Calculated properties

With DFT-r2SCAN, we obtain for cubic ZnMg7Ge4 [P-43m, #215] (remark: doubtful: the cell and its end members may not have kept one structure) an excess enthalpy over a mechanical mixture of Fm-3m Mg2Ge and Fm-3m Zn2Ge of 7.557 meV per atom.